the molybdenum tungsten boride Mo2WB6 [R-3m] was studied in rSCAN, where its enthalpy of formation equals -0.2 eV per atom.
L12 Fe3Ga (+3% shear strain between [001] and [110]) was studied in DFT-PBEsol (remark: without LO-TO splitting), where its ω_max(Γ) equals 305 cm^-1.
Within WC, Cd1 Mg2 Se1 Te2 [Cmc2_1] is found to have a directional harmonic mean hole mass ⟨1/m_h*⟩⁻¹ of 0.390 m_e and a ΔH_mix relative to Mg2CdTe3 (Cmc21) and Mg2CdSe3 (Cmc21) of 15.29 meV per atom.
MgScY intermetallic [I4mm] was studied in DFT-r2SCAN, where its ρ_calc equals 3.272 g cm⁻³, its ⟨d_NN⟩ equals 3.173 Å, its cell length a equals 3.615 Å, its c equals 12.29 Å and its mean distance between the scandium site and the 14 closest atoms equals 3.487 Å.
the sodium osmium fluoride NaOsF6 [R-3m] was studied in DFT-HSE06, where its mean atomic volume equals 14 Å3/atom.
Within vdW-DF-cx, Ac1 Li4 Na2 P4 Sc1 [C2/m] (remark: doubtful: it includes the strain energy of another functional's geometry) is found to have a ΔH_mix relative to NaLi2AcP2 (P-3m1) and NaLi2ScP2 (P-3m1) of 50.80 meV per atom.
Al2 Mg2 S3 Te2 [P-3m1] was studied in rev-vdW-DF2, where its C13 equals 12.70 GPa, its C33 equals 53.31 GPa, its C44 equals 13.63 GPa and its ν_VRH equals 0.254.
the lithium samarium sulfide LiSmS2 [R-3m] (+1.12% shear strain between [0001] and [11-20]) was studied in HISS, where its total magnetic moment per atom equals 1.2 Bohr magnetons per atom.
Y2ZnIn intermetallic [P4/mmm] (+2.4% uniaxial strain along [001], other dimensions held) was studied in WC, where its DOS near E_F (about ±0.2 eV) equals 0.766 states/eV per atom and its mean Fermi speed equals 3.206 10⁵ m/s.
Within OFR2, Ti2Ru [P4/mmm] is found to have an enthalpy of formation of -0.5 eV per atom.
Within PET-MAD-S 1.6 (machine-learned potential), AuCuGa2O4 [P-6m2] is found to have a mean atomic volume of 11 Å3/atom.
the lithium bismuth antimonide Li12BiSb3 [Pm-3m] was studied in DFT (LDA), where its enthalpy of formation equals -0.7 eV per atom.